Calculated properties

B20 PtAl in P213 | r²SCAN | centre of the filled Pt d states: -3.98 eV